{"compound": "ordered Hf₀.₅Zr₀.₅O₂", "space_group": "Pc", "system": "F replacing O next to La replacing Hf (F_O–La_Hf), ordered alloy, ground-state structure in each charge state", "method": "HSE06 hybrid DFT", "remark": "the supercell may bias an open shell's anisotropy; its two charges lie on unlike sites or axes; a charge isn't stable at this strain; not checked against measurements", "transition level above the valence band top at -2% biaxial strain in the (001) plane (0/-1) [eV]": 5.294, "transition level above the valence band top at +1% strain under uniaxial stress along [100] (0/-1) [eV]": 5.303}